Computed values

* Li₂BaCrO₄ (I4̄2m, no. 121): LC-ωPBE (remark: without LO-TO splitting) highest phonon wavenumber at q = 0 (without LO–TO splitting) 774 cm-1
* tetragonal BiOI (P4/nmm, no. 129): rVV10 compression modulus 37 GPa
* TiCo₂Ni (I4̄m2, no. 119): r2SCAN (remark: doubtful) volume 11.7 Å³ per atom
* Ca₂Co₃Ag (R3̄m, no. 166): HSE06 (remark: doubtful) ΔHf -0.07 eV per atom
* Al₂AgAuO₄ (P6̄m2, no. 187): r2SCAN average electron effective mass 0.56 m_e
* LiNbIrAl (P4̄2m, no. 111): PET-OMat-S (machine-learned potential) compression modulus 155 GPa
* C10ZnMn2O10 (P-1): TASK harmonic mean of the directional hole effective masses 4.712 m_e
* CoCrRhSe₄ (Cm, no. 8), magnetic ordering: UUD: r2SCAN magnetic moment 0.29 μ_B/atom
* CaMgPb₂P₄ (I4̄, no. 82): EV93 average electron effective mass 0.20 m_e
* SrSnTi₂O₆ (R3, no. 146), in the SrSnHf₂O₆ lattice: DD-r²SCANH calculated band gap Eg 3.10 eV
* K₅PdAgO₂ (P4/mmm, no. 123), uniaxial [001] strain of +2%: r2SCAN E_strain 1.959 meV per atom, axial stress under uniaxial loading (tensile positive) 1.148 GPa
* WTa₅Ag₂ (P4̄m2, no. 115): PBEsol volume 17.1 Å³ per atom
* V₄ZrS₁₀ (P3̄m1, no. 164), -3% biaxial (0001) strain at constant perpendicular cell length: LDA magnetic moment 0.00 μ_B/atom
* TiSn3SSe7 (P3m1): HSE06+D3 volume 25.2 Å³ per atom
* InAlPAs (P3m1), on the lattice of InAlPSb: PET-OMat-S (machine-learned potential) isotropic shear modulus μ (Hill approximation) 30.29 GPa, Young's modulus E in the Hill approximation 70.43 GPa, C11 78.98 GPa, C12 17.88 GPa, C13 9.02 GPa, C33 83.26 GPa
* YScInN₃ (Imm2, no. 44), uniaxial [001] strain of +0.75%: PBEsol E_strain 0.573 meV per atom, axial stress under uniaxial loading (tensile positive) 2.065 GPa